We ran r²SCAN+rVV10 on a C atom (in C16H41N4Nb; bonded to 2 H, N and C; C-N 1.50 Å, C-C 1.51 Å) of reacted Nb(NtBu)(NEt2)3 (turned into C16H41N4Nb (with H2 from the slab, on O)) on α-cristobalite SiO2(101) surface with 4.9 single silanol groups per nm² (surface coverage 0.61 nm⁻²) (remark: other products may be lower) and found that its minimum C–H bond length is 1.08 Å, its distance from C to its farthest bonded H neighbor is 1.09 Å and its height z (z = 0 at the top heavy atom of the adsorbate-free surface) is 1.2 Å.
When a C atom (bonded to 3 H and C) of intact adsorbed MeCHO on pristine Mo(110) (surface coverage 0.89 nm⁻²) is calculated with r²SCAN+rVV10, the minimum C–H bond length is 1.09 Å, the distance from C to its farthest bonded H neighbor is 1.10 Å, the bond length d(C-C) is 1.52 Å and the height z (z = 0 at the top heavy atom of the adsorbate-free surface) is 3.0 Å.
When a C atom (in C9H24NO3Si, which has no bond to the surface; bonded to 2 H, C and Si) of reacted (3-aminopropyl)triethoxysilane (turned into C9H24NO3Si (with H from the slab, with no bond to the surface)) on Ru(0001), with a full layer of H in fcc hollows (coverage 0.63 per nm²) is calculated with r²SCAN+rVV10 (remark: other products may be lower), the minimum C–H bond length is 1.09 Å, the distance from C to its farthest bonded H neighbor is 1.10 Å, the bond length d(C-C) is 1.54 Å, the r(C-Si) is 1.86 Å and the height z (z = 0 at the top heavy atom of the adsorbate-free surface) is 4.1 Å.